{"formula": "a-SiO2 (4.1 OH/nm²)", "case": "band of the Si-O stretch of O bonded to Mo and Si (mixed with the symmetric Mo-O stretch of O bonded to Mo and Si; one mode per cell) at the reacting site after the step O-H* + O-MoCl4* → (O)2MoCl3* + HCl (earlier: MoCl5 binds at O-H and loses Cl as HCl), cell area 1.5 nm²", "xc": "rev-vdW-DF2", "remark": "one small patch, and a learned potential made the glass; the product may have lower forms", "mean bond length ⟨r⟩ of the stretching bonds [Å]": 1.639}
{"formula": "Si(100)-(2×1), with one OH and one H on each dimer, and every OH on the same side of the row", "case": "band of the Si-O stretch of OH bonded to Si (one mode per cell) at the reacting site after the step O-H* + Hf(NEtMe)4 → O-Hf(NEtMe)3* + HNEtMe, 1.2 nm² cell", "xc": "rev-vdW-DF2", "remark": "the product may have lower forms", "mean bond length ⟨r⟩ of the stretching bonds [Å]": 1.668}